Computed values

At the PBEsol level, ordered Hf$_{0.75}$Zr$_{0.25}$O$_{2}$ [I$\bar{4}$2m, tetragonal] (uniaxial strain ∥ [001]: -3%) (remark: doubtful) shows a hole mass (harmonic mean over directions) of 1.465 m_e.